At the HSE06 level, Mo<sub>2</sub>Co<sub>2</sub>Al (Immm) shows a calculated E<sub>g</sub> of 0.00 eV.

According to HSE06, Ca<sub>6</sub>Mg<sub>2</sub>CN (P4/mmm) (under 1 GPa) has a calculated E<sub>g</sub> of 0.00 eV.